At the harmonic transition-state theory on optB88-vdW//rev-vdW-DF2 level, the reaction Mo(PhEt)2* → Mo(cyclo[C(CHCH3)CHCHCHCHCH])(PhEt)* + H* on Mo(110) precovered with 9.1 H per nm² (1.75 nm² cell, PhEt: ethylbenzene) (remark: the same calculation in rev-vdW-DF2 missed its lab check on clean surfaces' barriers; any barrier to entering the layer is left out; may be too fast, as any rise to the separated fragments isn't counted) shows a log10 of the unblocked reaction probability per gas-surface encounter at 300 °C (no blocking by the layer) of 0.0.